Calculated properties

RbSbO3 (P-31c) by DFT-r2SCAN => heat of formation -1.74 eV per atom
orthorhombic Zn$_2$Ru$_2$O$_5$ (Pmn2$_1$) by DFT-r2SCAN => heat of formation -1.25 eV per atom
orthorhombic Sc$_2$Ir$_2$B (Pmmm) by DFT-r2SCAN => heat of formation -0.77 eV per atom
tetragonal Ni$_2$OsO$_4$ (I4$_1$/amd) by r2SCAN+U => heat of formation -0.94 eV per atom
CaV4CoInSi (Pmma) by DFT-r2SCAN => heat of formation -0.38 eV per atom
PBr5 (Pmmn) by r2SCAN+rVV10 => heat of formation -0.34 eV per atom [experimental value: PBr5 (Pbcm): formation enthalpy = -269.9 kJ/mol (298.15 K)]
VSnAs2 (C2/m) by r2SCAN+rVV10 => heat of formation -0.19 eV per atom
monoclinic VWSi$_2$ (Pm) by DFT-r2SCAN => heat of formation -0.36 eV per atom
B3 Cu1 Nb5 (P4/mbm, no. 127) by DFT-r2SCAN => heat of formation -0.55 eV per atom
BaTi4Cu2 (Cmcm) by DFT-r2SCAN => heat of formation 0.07 eV per atom
rhombohedral MgVN$_2$ (R$\bar{3}$m), no spin by DFT-r2SCAN => heat of formation -1.15 eV per atom
monoclinic Cu$_3$InO$_6$ (P2$_1$/c) by DFT-r2SCAN => heat of formation -0.80 eV per atom
orthorhombic V$_2$P (Pnma) by DFT-r2SCAN => heat of formation -0.87 eV per atom
monoclinic Ge$_2$WO$_5$ (P2$_1$/c) by DFT-r2SCAN => heat of formation -1.63 eV per atom
trigonal PtSb$_2$S$_4$ (P$\bar{3}$m1) by r2SCAN+rVV10 => heat of formation -0.16 eV per atom
rhombohedral HfNbNi$_2$ (R3m) by DFT-r2SCAN => heat of formation -0.31 eV per atom
monoclinic Ir$_3$BSb (P2$_1$/m) by r2SCAN+rVV10 => heat of formation -0.10 eV per atom
monoclinic ordered Rb$_{0.5}$Li$_{0.5}$NO$_3$ (Pc) by DFT-r2SCAN => heat of formation -1.02 eV per atom
orthorhombic NaPb$_3$PmO$_5$ (Pmna) by DFT-r2SCAN => heat of formation -1.88 eV per atom
monoclinic CsNiO$_2$ (C2/m) by DFT-r2SCAN => heat of formation -1.33 eV per atom
monoclinic Hf$_3$O$_5$ (P2$_1$/m) by DFT-r2SCAN => heat of formation -3.50 eV per atom
tetragonal MgHfMn$_2$ (P4/mmm) by DFT-r2SCAN => heat of formation 0.09 eV per atom
orthorhombic MgB$_6$H$_5$ (Imma) by DFT-r2SCAN => heat of formation -0.21 eV per atom
Sc2Ge2Te5 (R-3m) by r2SCAN+rVV10 => heat of formation -0.75 eV per atom